First-principles data

transition-state theory on rev-vdW-DF2//r²SCAN+rVV10 predicts that the reaction [C6H6N]* + ZrCl4 → Cl* + [C6H6N]ZrCl3 at a full inhibitor layer of aniline (bound by aniline → C6H6N* + ½ H2; 4.5 per nm²) on clean TiN (100) facet (1.78 nm² cell, gas at 10 Pa) (remark: not checked against measurements; from a constrained structure, not a true saddle; the constraint may raise the top; with estimated vibrations) has an Arrhenius activation energy E_a with the adsorbed state as initial state, T = 250 °C of 1.65 eV, a log10 of the forward rate constant from the adsorbed state (s⁻¹) at 250 °C of -2.8 and a log10 of the reaction probability at 250 °C of -18.9.
transition-state theory on optB88-vdW//r²SCAN+rVV10 gives the reaction WOCl4 → WOCl3* + Cl* at a full inhibitor layer of aniline (bound by aniline → C6H6N* + ½ H2; 2.7 per nm²) on clean (110) surface of tungsten (1.48 nm² cell, gas at 10 Pa) (remark: not checked against measurements; each molecule is taken to wait as the bound ion; from a constrained structure, not a true saddle; the adsorbed precursor is ionized, so this holds only at about one per cell; with estimated vibrations) an Arrhenius activation energy E_a with the adsorbed state as initial state, T = 400 °C of 0.55 eV, a log10 of the forward rate constant from the adsorbed state (s⁻¹) at 400 °C of 8.1 and a log10(forward TOF / s⁻¹) at 400 °C, without the back reaction of 4.0.
transition-state theory on optB88-vdW//r²SCAN+rVV10 predicts that the reaction Ru(EtCp)2 → C14H17Ru* + H* (by C-H scission; Ru(EtCp)2 = bis(ethylcyclopentadienyl)ruthenium) at a full inhibitor layer of octylphosphonic acid (bound by OctPO3H2 → PC8H18O3* + ½ H2; 5.4 per nm²) on clean (111) surface of copper (1.48 nm² cell, gas at 10 Pa) (remark: not checked against measurements; a surface atom is drawn up, over an unknown barrier; from a constrained structure, not a true saddle; the inhibitors move aside, over an unknown barrier; with estimated vibrations) has an Arrhenius activation energy E_a with the adsorbed state as initial state, T = 250 °C of 6.42 eV, a log10 of the forward rate constant from the adsorbed state (s⁻¹) at 250 °C of -47.9 and a log10 of the reaction probability at 250 °C of -61.1.
transition-state theory on HSE06-D3(BJ)//r²SCAN+rVV10 predicts that the reaction Cl* + Hf(MeCp)2Me(OMe) → Me* + Hf(MeCp)2Cl(OMe) (Hf(MeCp)2Me(OMe) = methoxo(methyl)bis(methylcyclopentadienyl)hafnium) on monoclinic HfO2(-111) chlorinated to 2.3 Cl/nm² at terminal sites and 6.9 Cl/nm² at bridging sites (1.31 nm² cell, gas at 10 Pa) (remark: r2SCAN+rVV10 missed its lab check on sticking probabilities; includes the strain of a crowded layer) has an Arrhenius activation energy E_a with the adsorbed state as initial state, T = 250 °C of 1.70 eV, a log10 of the forward rate constant from the adsorbed state (s⁻¹) at 250 °C of -5.7, a log10 of the reverse rate constant in s⁻¹ at 250 °C of -4.2 and a log10 of the reaction probability at 250 °C of -16.2.
transition-state theory on HSE06-D3(BJ)//r²SCAN+rVV10 gives the reaction WCl4* + H2 → WHCl3* + HCl on CH3-terminated a-SiO2 (a proxy for SiOCH, with Si-CH3 and OH coverages of 2.8 and 1.4 nm⁻², respectively) holding the species formed in O-H* + WCl5 → O-WCl4* + HCl (1.45 nm² cell, gas at 10 Pa) (remark: not checked against measurements; one patch of a glass that a learned potential made; the reference surface relaxed to a lower form; the slab may have a lower form) an Arrhenius activation energy E_a with the adsorbed state as initial state, T = 250 °C of 0.91 eV, a log10 of the forward rate constant from the adsorbed state (s⁻¹) at 250 °C of 0.3, a log10 of the reverse rate constant in s⁻¹ at 250 °C of 8.5, an Arrhenius activation energy for desorption of the gaseous product at 250 °C of 0.30 eV, a log10 k_des (k_des in s⁻¹) for the gaseous product at 250 °C of 11.8 and a log10 of the reaction probability at 250 °C of -11.7.
transition-state theory on r²SCAN+rVV10 gives the reaction SiH2(NEt2)2 → C8H21N2Si* + H* (by C-H scission; SiH2(NEt2)2 = bis(diethylamino)silane) at a full inhibitor layer of butanethiol (bound by BuSH → C4H9S* + ½ H2; 5.7 per nm²) on bare Ru(0001) (1.57 nm² cell, gas at 10 Pa) (remark: not checked against measurements; a higher saddle may lie on the way; an unconfirmed saddle; the inhibitors move aside, over an unknown barrier; with estimated vibrations) an Arrhenius activation energy E_a with the adsorbed state as initial state, T = 250 °C of 2.68 eV, a log10 of the forward prefactor in s⁻¹ at 250 °C, with the adsorbed state as the initial state of 11.4, a log10 of the forward rate constant from the adsorbed state (s⁻¹) at 250 °C of -14.4, a log10 of the reverse rate constant in s⁻¹ at 250 °C of 9.2 and a log10 of the reaction probability at 250 °C of -28.6.